Compound; Space group; Case; Method; Remark; Result
individual Cu ad-atom on Cu(111) whose topmost layer has one in four atoms replaced by Ru; -; -; DFT (PBEsol); "not checked against measurements; the added element's arrangement is assumed"; Ed (hopping, easiest direction) 0.138 eV
monoclinic HfO2; P21/c; F on O's site, on the O site with 3 Hf neighbours at a mean 2.08 Å, net spin 0 μB at charge +1 and 1 μB at charge 0; HISS + one-dimensional multiphonon theory with HSE06 coupling; "from an extrapolated curve; near or past the s-wave limit, so it only shows fast capture; such values missed their lab check badly, and real capture can be far faster"; direct MPE electron capture cross section at 300 K (initial charge +1) 2.6e-14 cm²
free pair of neutral bromine and gold atoms; -; lowest-energy electronic state found; scalar-relativistic r2SCAN; -; "energy difference ΔE between the second-lowest and lowest electronic configurations found at a separation of 0.35 Å 0.38 eV; energy difference ΔE between the second-lowest and lowest electronic configurations found at a separation of 0.4 Å 0.66 eV; energy difference ΔE between the second-lowest and lowest electronic configurations found at a separation of 0.45 Å 0.38 eV; energy difference ΔE between the second-lowest and lowest electronic configurations found at a separation of 0.6 Å 0.31 eV; energy difference ΔE between the second-lowest and lowest electronic configurations found at a separation of 0.7 Å 0.47 eV"
10-cation-layer free-standing (110) slab of NaCl-type MgO (Fm-3m); -; (2×2) surface cell, 2 × (O → NH) substitution per face per 50 Å²; r2SCAN+rVV10; "not checked against measurements; sensitive to the arrangement of H"; "d_1,2 (cation layers numbered from the higher-E_vac surface) 1.302 Å; d_2,3 (cation layers numbered from the higher-E_vac surface) 1.564 Å; d_3,4 (cation layers numbered from the higher-E_vac surface) 1.448 Å; d_4,5 (cation layers numbered from the higher-E_vac surface) 1.496 Å; d_5,6 (cation layers numbered from the higher-E_vac surface) 1.469 Å; d_6,7 (cation layers numbered from the higher-E_vac surface) 1.497 Å"
SiH3(NMe2) adsorbed on amorphous Si2N2O with 1.7 NH2, 3.4 OH and 3.4 NH per nm²; -; coverage 0.85 per nm², intact; HSE06-D3//r2SCAN+rVV10; "not checked against measurements; one small patch, and a learned potential made the glass; the surface is metastable, as it has a lower form"; Ead (negative values indicate attraction to the surface) -0.68 eV
α-cristobalite SiO2(101) surface with a single-silanol density of 4.9 nm⁻²; -; "reaction O-AlMe2* + H2O → O-AlMe(OH)* + CH4 (co-reactant's ligand exchange; following O-H* + AlMe3 → O-AlMe2* + CH4; the grafted Al is bonded to one O and one OH of the surface), 1.63 nm² supercell"; transition-state theory on rev-vdW-DF2//r2SCAN+rVV10; r2SCAN+rVV10 missed its lab check on barriers; common logarithm of the rate constant in s⁻¹ for the adsorbed reactant to cross the barrier at 400 °C 7.2
amorphous Al2O3; -; reaction Al-O + H2O → Al-OH + H-O of one molecule with one Al-O bond, at one 1.83 Å bond picked for a low transition state and for a low product, with the attacked Al bonded to 5 O, and the leaving O to 3 Al at angles of 118° and 148° to the bond; transition-state theory on r2SCAN+rVV10; "not checked against measurements; a learned potential made the glass; other bonds change too; may be several orders of magnitude too high; the search is unsure in glasses with a metal; no tunnelling or back reaction"; log₁₀ k (k in s⁻¹, from the reactant complex, 25 °C) 11.4
O interstitial in amorphous In-Ga-O (In:Ga = 1:5); -; site that forms a peroxide in charge state 0, with one O bonded to Ga at 1.95 and 1.98 Å and the other to Ga at 1.92 Å and In at 2.58 Å; HISS; "a learned potential made the glass; not checked against measurements, and a related check on crystals missed; one site in one model"; "trap depth Ec − Et (0/-2) 2.00 eV; trap level Et − Ev (0/-2) 2.12 eV"
Mg impurity at the bcc-Mo Σ13(431)[-111] STGB; -; solute replacing Mo at 2.9 Å from the GB plane, coverage of 1 atom per 1.01 nm²; r2SCAN meta-GGA; this method missed its lab check; energy change on moving the solute from a substitutional site in bulk Mo to the segregation site 0.06 eV
N(CH3)2(ads) → CH3NCH2(ads) + H(ads) on Al-terminated Al3Ti(110); -; -; harmonic transition-state theory on rev-vdW-DF2; this method missed its lab check on barriers; "base-10 logarithm of the forward reaction rate constant in s⁻¹ at 200 °C 1.3; base-10 logarithm of the forward reaction rate constant in s⁻¹ at 300 °C 3.4; base-10 logarithm of the forward reaction rate constant in s⁻¹ at 400 °C 4.8; log10 of the reverse rate coefficient in s⁻¹ per surface site at 300 °C, for unit coverages of the reacting species 10.0"
gas-phase dissociative ionization e⁻ + CrO2H(OiPr) → Cr(O)H(OiPr) + O⁺ + 2 e⁻; -; -; r2SCAN-D4//ωB97X-D3(BJ); "not checked against measurements; the double hybrid and the other functionals disagree"; thermodynamic threshold (T = 0 K) 19.07 eV
GaAs (gallium arsenide); F-43m, No. 216; uniaxial tension along [111] superimposed on a constant hydrostatic pressure of 8 GPa, other stress components relaxed, stress and strain relative to the hydrostatic state; r2SCAN meta-GGA; -; [1-10] lateral strain at a longitudinal tensile strain of 25% -2.8 %
non-crystalline InGaZnO4 formed by cooling at 3 kelvin per picosecond; -; "Zn atom (bonded to 4 O; to 5 O without the defect; 3.50 Å from the defect) at an O vacancy holding two H (charge 0; as two H on metals; the missing O was bonded to 1 In, 1 Ga and 1 Zn; nearest metals Zn at 2.1 Å, In at 2.1 Å, Zn at 2.7 Å, Ga at 3.0 Å and Ga at 3.1 Å)"; r2SCAN meta-GGA; "not checked against measurements; a learned potential made the glass; with the core hole its sign may differ"; "initial-state Zn 1s core-level shift (CLS) from the mean Zn binding energy in the defect-free film -0.48 eV; Zn 1s binding energy shift in the initial-state approximation, relative to the same atom without the defect -0.39 eV"
Ga2O3 in the amorphous phase; -; "O atom (neighbours Ga at 1.88 Å (which has 5 O), Ga at 1.94 Å (5 O), Ga at 2.00 Å (4 O), Ga at 2.22 Å (5 O); 2.22 Å from the defect) at an O vacancy (charge +1; the missing O was bonded to 3 Ga; nearest metals Ga at 1.7 Å, Ga at 1.9 Å, Ga at 2.4 Å, Ga at 3.3 Å and Ga at 3.6 Å)"; HSE06 on r2SCAN geometries; "a learned potential made the glass; this form is never the stable one in HSE06"; "s-projected atomic spin population (PAW sphere) 0.010 electrons; p-projected spin density integrated over the atomic PAW sphere 0.046 electrons"
the reaction Al(CH3)3* → Al(CH3)2* + CH3* on Al-terminated θ-CuAl2(001) precovered with 1.6 acac per nm²; -; 1.83 nm² cell, acac: acetylacetonate; r2SCAN+rVV10//rev-vdW-DF2; "the same calculation in rev-vdW-DF2 missed its lab check on clean surfaces' barriers; it binds differently on the clean surface; the clean surface's cell may differ in width"; ΔEa,app (covered − clean), with gas-phase reference states 0.20 eV
the gas-phase dissociation LaEtCl2 → LaCl2 + C2H5; -; -; r2SCAN-D4//ωB97X-D3(BJ); not checked against measurements; BDE(0 K) 2.50 eV
the reaction CH3C(C)C(CH2)O* + O* → CH3C(C)C(CH)O* + OH* on Ru(0001); -; -; harmonic transition-state theory on RPBE//rev-vdW-DF2; -; "log10 k_fwd (s⁻¹ per site, unit coverages) at 200 °C -5.5; log10 k_fwd (s⁻¹ per site, unit coverages) at 300 °C -2.2; log10 k_fwd (s⁻¹ per site, unit coverages) at 400 °C 0.1; log10 of the reverse rate coefficient in s⁻¹ per surface site at 300 °C, for unit coverages of the reacting species 0.8"
amorphous In-Ga-Zn oxide (In:Ga:Zn = 1:4:1); -; O atom (bonded to 1 In and 2 Ga at 1.81 to 2.10 Å), defect-free, quenched sample 1; r2SCAN with semicore states; "such values missed their lab check; a learned potential made the glass"; ¹⁷O quadrupole coupling constant (C_Q) 5.64 MHz
Si; Fd-3m, No. 227; interstitial N in the core of the full 60° dislocation, Burgers vector 1/2⟨110⟩, line along ⟨110⟩, glide plane (111), core structure: glide set, with a 5/7 ring and its core atoms paired along the line, one defect per 15.4 Å of line; r2SCAN meta-GGA; -; "nearest-neighbor distance of N at the dislocation core, charge state 0 1.77 Å; Löwdin atomic charge of N at the dislocation core (defect charge state 0) -0.92 e; separation between the most favourable binding site and the centre of the dislocation core in charge state 0 2.9 Å; ΔV/V (Voronoi) of its most favorable site in the clean core (q = 0) 2.2 %"
intermetallic LiIrAl2; Fm-3m, No. 225; DFT-r2SCAN optimised crystal structure; HSE06 + Boltzmann transport with a constant mean free path; not checked against measurements; "transverse ordinary magnetoresistance Δρ/ρ0 (three-axis mean, B × mean free path = 100 T·nm) 0.40 %; transverse ordinary magnetoresistance Δρ/ρ0 (three-axis mean, B × mean free path = 1000 T·nm) 15 %; three-axis-averaged longitudinal orbital magnetoresistance at Bλ = 100 T·nm 0.27 %; three-axis-averaged longitudinal orbital magnetoresistance at Bλ = 1000 T·nm 10 %"
gaseous YH3; -; name: yttrium trihydride; binary-encounter-Bethe (BEB) theory on Hartree-Fock orbitals with an ωB97M-V threshold; "not checked against measurements; Hartree-Fock's electronic state may differ from DFT's"; "rate coefficient for ionization by electron impact (Maxwell–Boltzmann distribution, k_BT_e = 2 eV) 5e-16 m³/s; rate coefficient for ionization by electron impact (Maxwell–Boltzmann distribution, k_BT_e = 3 eV) 3.4e-15 m³/s; rate coefficient for ionization by electron impact (Maxwell–Boltzmann distribution, k_BT_e = 5 eV) 1.7e-14 m³/s; rate coefficient for ionization by electron impact (Maxwell–Boltzmann distribution, k_BT_e = 10 eV) 6.9e-14 m³/s"
TaN (tantalum nitride); P-6m2, No. 187; freestanding [2-1-10]-oriented nanowire, 0.61 nm in diameter,, wire stoichiometry Ta4N4, 8 atoms in the 1D unit cell; r2SCAN meta-GGA; magnetic here, unlike the bulk, perhaps spuriously; N(EF) 0.325 states/(eV atom)
bare (110) face of tungsten; -; "reaction Zr(NMe2)4 → C8H23N4Zr* + H* (by C-H scission; Zr(NMe2)4 = tetrakis(dimethylamido)zirconium) at a full inhibitor layer of bis(dimethylamino)dimethylsilane (bound by SiMe2(NMe2)2 → SiC4H12N* + C2H6N*; 1.3 per nm²), surface cell area 1.48 nm²"; optB88-vdW//r2SCAN+rVV10; "not checked against measurements; other bonds change too"; reaction energy before product desorption, relative to the separated reactants -0.21 eV
TiCpCl3 adsorbed on Si-terminated C54-TiSi2(111); -; -; rev-vdW-DF2; -; "zero-point energy change on adsorption (ΔZPE) 0.01 eV; net atoms-in-molecules (AIM) charge of the adsorbate -0.20 e; adsorbate-induced work function change, one adsorbate per 1.36 nm² -0.37 eV; ω_max of the adsorbate (harmonic) 3162 1/cm"